Simulation summary

Formula & Space group & Case & Method & Remark & Frequency of resonant phonon scattering [THz] \\
\hline
4H-SiC & P63mc & interstitial H, 4H polytype, charge -1 & HSE06 (partly with r2SCAN force constants) + T-matrix & not checked against measurements; the defect's scattering is probably a little low; a weak resonance can come from the cell's size & 6.9 \\
diamond cubic Si & Fd-3m & Y on Si's site, charge +1, Y relaxed off the site & r2SCAN + T-matrix & not checked against measurements; rough, as its electronic state depends on the k-points; sensitive to a small gap between the defect's levels & 1.7 \\